Computed values

isolated slab with 6 metal-atom layers built from bulk P42/nmc Hf0.5Zr0.5O2 in the (101) orientation, indexed on a 3.6 × 3.6 × 5.2 Å cell, Hf and Zr in alternate planes, bare, 2 Lu for Hf and 1 O vacancy per 45 Å² cell, dopants in the outermost cation layer / r²SCAN on r²SCAN+rVV10 geometries (remark: not checked against measurements; the doped film is only metastable) / Lu solution energy with bixbyite Lu2O3 as source and monoclinic HfO2 as sink -0.525 eV per Lu / change in the vacuum level difference across the slab relative to the undoped slab (surface closer to the dopants minus surface farther away) -0.30 eV